Task: estimate the rigid-ion Morse (force field) result for the (010) surface of GeSiO4 (space group Cmmm) (12.3 Å film).
Answer: surface energy 1.85 J/m2

Q: What does DFT-PBE give for the (11-20) surface of MgZnSe2 (space group P3m1) (4.1 Å film) (remark: doubtful: it includes the strain energy of another functional's geometry)?
A: The surface energy is 0.29 J/m2.

Q: What does DFT (LDA) give for the (0001) surface plane of hcp Cs (film thickness 4.4 Å)?
A: The surface energy is 0.08 J/m2.

Experiment gives Al (Fm-3m) a mean surface energy of 1.08 J/m² (solid at melting point).
Q: What does PET-OMAD-S (machine-learned potential) give for the (0001) surface of dhcp Al (space group P63/mmc) (11.8 Å film)?
A: The surface energy is 0.97 J/m2.

Task: estimate the DFT-PBE result for the (101) surface of CuO (space group P42/mmc) (5.1 Å film).
Answer: surface energy 0.46 J/m2

Q: What does DFT-PBEsol give for the (11-20) surface of W2GeSi (space group P-6m2) (4.7 Å film)?
A: The surface energy is 2.18 J/m2.

Task: estimate the PET-OMat-S (machine-learned potential) result for the (112̄0) surface plane of AsGa₃Sb₂ (space group P3m1, #156) (film thickness 8.6 Å).
Answer: surface energy 0.43 J/m2

Q: What does DFT-PBE give for the (110) surface of NbTaMo2 (space group Fm-3m) (6.8 Å film)?
A: The surface energy is 2.74 J/m2.

Task: estimate the SevenNet-l3i5 (machine-learned potential) result for the (001) surface plane of eta-AuSn₄ (space group Ccce, #68) (film thickness 13.0 Å).
Answer: surface energy 0.28 J/m2

Task: estimate the DFT-r2SCAN result for the (11-20) surface of Nb4C3 (space group R-3m) (6.2 Å film).
Answer: surface energy 3.26 J/m2

Q: What does DFT-PBE give for the (001) surface plane of MoSi2-type AlAu₂ (film thickness 8.7 Å) (remark: doubtful: it includes the strain energy of another functional's geometry)?
A: The surface energy is 1.06 J/m2.

Task: estimate the PET-MAD-S 1.6 (machine-learned potential) result for the (110) surface plane of clausthalite (PbSe) (film thickness 8.6 Å).
Answer: surface energy 0.28 J/m2